Simulation summary

formula	symmetry	system	theory	remark	result
CuAl	C2/m	N at a vacancy of Cu near Cu on Al's site, replacing one 4i Al atom whose nearest neighbor is Cu at 2.50 Å, cell with β = 125°	RPBE	not checked against measurements	formation energy relative to that of interstitial N next to a vacancy of Al, vacancy on the 4i Al site whose nearest neighbor is Cu at 2.50 Å -0.93 eV
zinc-blende AlAs	F-43m	Be on Al's site next to interstitial H, charge 0, C3v symmetry, atom: the defect's Be, with 1 H and 3 As as neighbours	r²SCAN	-	on-site force constant along the stiffest axis (all other atoms fixed) 8.78 eV/Å²; self-force constant along the middle principal axis with the rest of the lattice frozen 8.75 eV/Å²; lowest eigenvalue of the single-atom Hessian (all other atoms frozen) 3.05 eV/Å²
wurtzite AlN with Ca on 25% of the cation sites and Sn on 25% of the cation sites	-	stress-free, one quasi-random Al24Ca12Sn12N48 cell, lowest unconstrained path found for polarization reversal in 48 formula units	LDA	not checked against measurements	ferroelectric switching barrier 61.6 meV per formula unit
Co(CO)$_{4}$ on Si-terminated CoSi$_{2}$(111) with 5.4 preadsorbed CH$_{3}$ per nm²	-	slab cell with a surface area of 1.12 nm²	rev-vdW-DF2	the surface itself rearranges	net QTAIM charge on the adsorbate -1.00 e; adsorption-induced work function change 0.38 eV; ω$_{max}$ of the adsorbate (harmonic) 2032 cm^-1
wurtzite AlN	-	Hf replacing Al paired with Mg replacing Al ($\mathrm{Hf_{Al}}$–$\mathrm{Mg_{Al}}$), charge -1, spin 1/2, about Cs symmetry, nucleus: Al with 4 N at 1.89 to 1.93 Å, 2.98 Å from the atom with the most spin, mean of 2 alike	DD-PBE0 on HSE06 geometries	the isotropic part lacks core polarization	isotropic hyperfine parameter a for ²⁷Al 12.9 MHz; axial part b of the aluminum-27 hyperfine interaction (A∥ = A$_{iso}$ + 2b) 8.01 MHz
single Hf adatom at a close-packed step on the V(110) surface	-	-	RPBE	the same calculation in r2SCAN+rVV10 missed its lab check on barriers	energy barrier for adatom hops across the upper terrace 0.125 eV; E$_{a}$ for hopping along the step foot 0.246 eV; ESB for a descending hop (descent transition state relative to terrace transition state) 1.441 eV; Ehrlich–Schwöbel barrier via atomic exchange (saddle-point energy at the step minus that on the terrace) 0.353 eV
the second transition state in the aqueous cleavage of the Si-O bond of Si(OH)3-OPO(OH)2 (a cluster model of phosphosilicate glass) by OH⁻ with N(CH3)4⁺	-	3 further explicit waters, etchant at 1 mol/L, its parts already together, associative path; at this point: Si-O breaks	B3LYP-D4/C-PCM	-	Si–O_LG distance (LG: leaving group) 2.222 Å; imaginary frequency magnitude 166 cm^-1
ordered Ga$_{0.5}$Al$_{0.5}$Sb	#115	interstitial W atom ($\mathrm{W_{i}}$), ordered alloy	DD-RSH-CAM	a lower state may be missing; this method missed its lab check	lowest stable defect charge state 0.00 e
beta-Si$_{3}$N$_{4}$	#176	Al replacing Si paired with antisite Si on the N sublattice ($\mathrm{Al_{Si}}$–$\mathrm{Si_{N}}$), S = 1/2 center of charge +1 and roughly C1 symmetry, on the N site coordinated by 3 Si at 1.73 Å on average	r2SCAN on HSE06 geometries	this charge is never the stable one	total aluminum spin population 0.09 electrons; total nitrogen spin population 0.33 electrons; total silicon spin population 0.57 electrons
α-cristobalite SiO2(101) with 4.9 single silanols per nm²	-	loss peak (mostly the antisymmetric C-H stretch of CH3 bonded to Si) in the infrared difference spectrum (after less before, reacting groups only, field normal to the surface, 20 cm-1 line width) of the step O-SiMe3* + InMe3 → O-InMe2* + SiMe4 (earlier: SiMe3(NMe2) binds at O-H and loses NMe2 as HNMe2), 1.6 nm² cell	r2SCAN+rVV10	not checked against measurements; the product may have lower forms	IR int. loss (normalized per cell, height-matched single line) 16 km/mol
YAG (Y$_{3}$Al$_{5}$O$_{12}$)	#230	Ag replacing Y ($\mathrm{Ag_{Y}}$), Δμ$_{i}$ = 0 for all elements, relative to the elemental phases	HSE06	a hybrid suits this metal reservoir poorly; not checked against measurements	formation energy at the VBM for charge state -2 16.18 eV
MoCl$_{5}$ on Mo(321) with 7.2 preadsorbed CO per nm²	-	slab cell with a surface area of 1.11 nm²	rev-vdW-DF2	this method missed its lab check on clean surfaces; the layer rearranges into a higher form than its reference, and a lower one may exist; it may split as it lands; an adsorbed state may be short-lived	weakening of adsorption relative to the clean surface (positive if weaker) 2.60 eV